* CsCm₂Br₆ (P3̄1m, trigonal): r²SCAN+rVV10 shifted to the HSE06 gap ideal PCE at 0.5 μm absorber thickness (direct transitions only) 11.3 %
* sodium titanium chloride (NaTi₂Cl₆) (C2/m, monoclinic): r²SCAN+U shifted to the HSE06 gap ideal PCE at 0.5 μm absorber thickness (direct transitions only) 20.9 %
* sodium plutonium chloride (Na₃Pu₂Cl₈) (C2/m, monoclinic): r²SCAN+rVV10 shifted to the HSE06 gap ideal PCE at 0.5 μm absorber thickness (direct transitions only) 10.0 %
* C₁₈H₅F₅ (P1̄, triclinic): r²SCAN+rVV10 shifted to the HSE06 gap ideal PCE at 0.5 μm absorber thickness (direct transitions only) 5.1 %